Computed values

yttria(010) surface [Pbcn], 5.8 Å film / rSCAN / CBM depth below vacuum 2.54 eV [observed: Y2O3 (Ia-3): electron affinity = 1.84 eV]
SnPtS4 [P2/m], 2D form, 2 layers / HSE06@PBE / computed smallest valence-to-conduction band gap at the same k-point 2.193 eV
BiSbTe3 [P2/m] / PBE+D3 (remark: doubtful: it includes the strain energy of another functional's geometry) / heat of formation -0.18 eV atom⁻¹
Ge2Si [P21/m], P substituting for Si, 1 in 8 / GFN1-xTB (tight binding) / computed HOMO-LUMO energy gap ΔEHL 0.000 eV
V2MoReS8, 2D form / rev-vdW-DF2 (remark: doubtful) / near-Fermi-level density of states (DOS, window half-width ≈ 0.4 eV) 0.303 states/eV per atom
Ga3PN2 [P-1] / PBEsol / average bond length from N to its 4 closest atoms 1.919 angstrom
copper thiochromite [I41/amd] / PBEsol / near-Fermi-level density of states (DOS, window half-width ≈ 0.4 eV) 0.404 states/eV per atom / degree of spin polarisation around EF 79.41 % / maximum atom-resolved spin moment 2.411 Bohr magnetons
δ-hafnium mononitride / r2SCAN / near-Fermi-level density of states (DOS, window half-width ≈ 0.4 eV) 0.278 states/eV per atom
Ti2ZrN3 [I4/mmm], Nb substituting for Ti, 1 in 10 / PBEsol / energy of substitution 1.23 eV
GeSi3O8 [C2/m] / r2SCAN / computed largest gap near EF 4.901 eV / computed HOMO-LUMO energy gap ΔEHL 4.901 eV
Si5C(100) surface [Imm2], 3.5 Å film / PBE / CBM depth below vacuum 4.32 eV
rutile-type ZrO2 [P42/mnm], Bi substituting for Zr, 1 in 8 / r2SCAN+D3(BJ)-ATM / energy of substitution 8.52 eV
HfZrTiN3 [P3m1], neutral missing hafnium atom (VHf), 24-atom cell / r2SCAN / near-Fermi-level density of states (DOS, window half-width ≈ 0.4 eV) 0.305 states/eV per atom
YSc6AlN8 [Fm-3m] / PBEsol (remark: doubtful: it includes the strain energy of another functional's geometry) / mixing energy relative to Sc3AlN4 and YSc3N4 in the Pm-3m structure -24.27 meV per atom
Hf3ZrTi2N6 [Pm] / PBEsol / ρ 10.34 g/cm3 / mean nearest-neighbour (NN) spacing 2.177 angstrom / lattice constant a 5.409 angstrom / b 3.131 angstrom / lattice parameter c 7.650 angstrom / β (conventional cell) 90.15 deg
HfSSe [P3m1], Cl substituting for Se (site 1 of 4), 25% Cl / LDA (remark: doubtful) / net spin magnetic moment per cell 0.001 Bohr magnetons / maximum atom-resolved spin moment 0.000 Bohr magnetons